DFT results

When triclinic Cl₂F₄FrRu (P1̄) is calculated with GGA-PBEsol (remark: not the ground state), the transverse speed of sound in a polycrystal is 1.007 km/s and the elastic Debye temperature is 118.9 K.
We ran r²SCAN on trigonal Au₂Ga₂ScSr (P3̄m1) and found that its energy of formation is -0.82 eV per atom.
When monoclinic Mg₃STe₂ (Cc) is calculated with TASK (remark: doubtful), the hole mass (harmonic mean over directions) is 0.900 m_e.
We ran HSE06+D3(BJ) on Ga2S3 (Cmc21) and found that its energy of formation is -0.86 eV per atom. In experiments on Ga2S3 (Cc), the formation enthalpy is -122.8 kcal/mol (298 K).